* Gd$_6$H$_2$C$_3$O (space group C2/m): r2SCAN ρλ product along the least favorable axis 81.4 ×10⁻¹⁶ Ω m², transport spin polarization 80 %
* ErHPo (space group P$\bar{6}$m2): HSE06 (remark: 4f levels left out) calculated minimum vertical gap between the valence and conduction bands 2.20 eV, calculated energy gap including spin-orbit interaction 1.51 eV, calculated direct gap E$_g$,dir with spin-orbit coupling included 1.65 eV
* Cu$_3$Hf$_8$Rh (space group P4/mmm): r2SCAN optical absorption per unit volume of a small spherical particle in water between 400 and 700 nm 13 μm²/μm³, optical absorption per unit volume of a small spherical particle in water between 700 and 1350 nm 5.4 μm²/μm³
* H$_5$Li$_4$Rh (space group I4/mmm): r2SCAN ρλ product along the least favorable axis 19.6 ×10⁻¹⁶ Ω m²